Computed values

## polar orthorhombic (Pca21) HfO2 with Y on 12.5% of the cation sites and compensating vacancies on 3.12% of the O sites, with the dopants filling adjacent cation planes in turn, normal to the polar phase's b axis, stress-free, Hf28Y4O62 cell, single domain, axis 1 the long one and 3 along the polarization as counted from fluorite
r2SCAN+rVV10 results
remark: not checked against measurements
piezoelectric constant d33: -1.7 pm/V
piezoelectric constant d31: -1.3 pm/V
piezoelectric constant d32: -2.2 pm/V
piezoelectric constant d15: 0.1 pm/V
piezoelectric constant d24: 6.6 pm/V
piezoelectric constant d33,f of a clamped film (along c): -2.77 pm/V